gaseous TaCl5(SMe2), name: pentachloro(dimethyl sulfide)tantalum by ωB97M-V//ωB97X-D3(BJ) (remark: not checked against measurements; DFT may falsely share the charge between the ion's pieces) -> adiabatic ionization energy (the cation is in loosely held pieces) 8.95 eV
gaseous CrOCl4, name: tetrachlorooxochromium by B2GP-PLYP-D3(BJ)//ωB97X-D3(BJ) (remark: not checked against measurements; the double hybrid and the other functionals disagree; spin-contaminated) -> adiabatic ionization energy (the cation is rearranged) 10.32 eV
gaseous ZrCl2Br2, name: dibromodichlorozirconium by B2GP-PLYP-D3(BJ)//ωB97X-D3(BJ) (remark: not checked against measurements) -> adiabatic ionization energy 10.46 eV, vertical electron affinity 1.09 eV, adiabatic electron affinity 1.61 eV, anion vertical detachment energy 2.10 eV
gaseous AlCl2(CO), name: carbonyldichloroaluminium by ωB97M-V//ωB97X-D3(BJ) (remark: not checked against measurements) -> adiabatic ionization energy 6.99 eV
gaseous AlClI, name: chloroiodoaluminium by ωB97M-V//ωB97X-D3(BJ) -> adiabatic ionization energy 7.41 eV
gaseous BCl2(NEtMe), name: dichloro(ethylmethylamino)borane by CCSD(T)//ωB97X-D3(BJ) (remark: not checked against measurements) -> adiabatic ionization energy 9.10 eV
gaseous AlH2(NEt2), name: (diethylamido)dihydridoaluminium by ωB97M-V//ωB97X-D3(BJ) (remark: not checked against measurements) -> adiabatic ionization energy 7.91 eV
gaseous RhOCl2, name: dichlorooxorhodium by CCSD(T)//ωB97X-D3(BJ) (remark: not checked against measurements; a ground state's spin is unsure) -> adiabatic ionization energy 10.42 eV
gaseous OsO, name: osmium monoxide by CCSD(T)//ωB97X-D3(BJ) (remark: not checked against measurements; a ground state's spin is unsure; lacks the spin-orbit correction) -> adiabatic ionization energy 8.84 eV, vertical electron affinity 1.49 eV, adiabatic electron affinity 1.98 eV
gaseous GaMe2(NEtMe), name: (ethylmethylamido)dimethylgallium by r2SCAN-D4//ωB97X-D3(BJ) (remark: not checked against measurements) -> adiabatic ionization energy 7.10 eV
gaseous [GaBr3]2, name: gallium tribromide dimer by PBE0-D3(BJ)//ωB97X-D3(BJ) (remark: not checked against measurements) -> adiabatic ionization energy 9.37 eV, vertical electron affinity 1.17 eV, adiabatic electron affinity (the anion is rearranged) 2.51 eV, anion vertical detachment energy (the anion is rearranged) 4.67 eV
gaseous Al(NEtMe)3, name: tris(ethylmethylamido)aluminium by B2GP-PLYP-D3(BJ)//ωB97X-D3(BJ) (remark: not checked against measurements) -> adiabatic ionization energy 7.33 eV
gaseous NiCl(py), name: chloro(pyridine)nickel by ωB97M-V//ωB97X-D3(BJ) (remark: not checked against measurements; an electronic state is unsure) -> adiabatic ionization energy 7.38 eV
gaseous Rh(O2CH)2, name: bis(formato)rhodium by r2SCAN-D4//ωB97X-D3(BJ) (remark: not checked against measurements; a ground state's spin is unsure) -> adiabatic ionization energy 9.00 eV
gaseous GaCl2(OiPr), name: dichloro(isopropoxo)gallium by B2GP-PLYP-D3(BJ)//ωB97X-D3(BJ) (remark: not checked against measurements; the ion is at best metastable) -> adiabatic ionization energy 9.76 eV
gaseous ZnMe(NCO), name: (isocyanato)(methyl)zinc by PBE0-D3(BJ)//ωB97X-D3(BJ) (remark: not checked against measurements) -> adiabatic ionization energy 10.18 eV, adiabatic electron affinity 0.27 eV, anion vertical detachment energy 1.35 eV
gaseous AgI, name: silver monoiodide by PBE0-D3(BJ)//ωB97X-D3(BJ) (remark: not checked against measurements; includes a large, rough spin-orbit shift) -> adiabatic ionization energy 8.62 eV
gaseous NHCl, name: chlorohydridonitrogen by r2SCAN-D4//ωB97X-D3(BJ) (remark: not checked against measurements; a ground state's spin is unsure) -> adiabatic ionization energy 10.36 eV
gaseous Cr(acac)3, name: tris(acetylacetonato)chromium by B2GP-PLYP-D3(BJ)//ωB97X-D3(BJ) (remark: not checked against measurements; a ground state's spin is unsure) -> adiabatic ionization energy 7.58 eV, adiabatic electron affinity 0.39 eV, anion vertical detachment energy 2.11 eV
gaseous RuO2H2, name: dihydridodioxoruthenium by r2SCAN-D4//ωB97X-D3(BJ) (remark: not checked against measurements) -> adiabatic ionization energy (the cation is rearranged) 10.15 eV, vertical electron affinity 1.37 eV, adiabatic electron affinity 2.00 eV, anion vertical detachment energy 2.19 eV
gaseous YCl2(SMe2), name: dichloro(dimethyl sulfide)yttrium by ωB97M-V//ωB97X-D3(BJ) (remark: not checked against measurements) -> adiabatic ionization energy 5.37 eV
gaseous n-C3F7, name: heptafluoropropyl radical by B2GP-PLYP-D3(BJ)//ωB97X-D3(BJ) -> adiabatic ionization energy 9.19 eV, adiabatic electron affinity 1.90 eV
gaseous SiF(OiPr), name: fluoro(isopropoxo)silicon by ωB97M-V//ωB97X-D3(BJ) (remark: not checked against measurements) -> adiabatic ionization energy 9.26 eV
gaseous MoH2Cl2, name: dichlorodihydridomolybdenum by r2SCAN-D4//ωB97X-D3(BJ) (remark: not checked against measurements; a ground state's spin is unsure) -> adiabatic ionization energy (the cation is rearranged) 8.77 eV